DFT results

compound; symmetry; case; functional; result
Ti₆Al₂C; Fm3̄m; (111) surface, 18.9 Å film; BEEF-vdW; "electronic density of states near the Fermi level (within about 0.2 eV) 1.291 states/eV per atom; near-E_F spin polarization -4.45 %; largest single-site spin moment (m_max) 0.490 Bohr magnetons"
V₈Mo; I4/mmm; (100) surface, 8.9 Å film; GGA-PBEsol; electronic density of states near the Fermi level (within about 0.2 eV) 1.225 states/eV per atom
Ir₂CoAl₄; R3̄m; (0001) surface, 13.3 Å film; HISS+SOC; electronic density of states near the Fermi level (within about 0.2 eV) 0.407 states/eV per atom
NiAuSn₆; C2/m; (100) surface, 9.4 Å film; DFT-LDA; electronic density of states near the Fermi level (within about 0.2 eV) 0.428 states/eV per atom